First-principles data

TaNbO5 [Pm], +1.5% uniaxial strain along [001]; CHGNet 0.3.0+D3(BJ) (machine-learned potential) (remark: doubtful); strain energy 0.956 meV/atom; uniaxial stress (tension positive) 1.560 GPa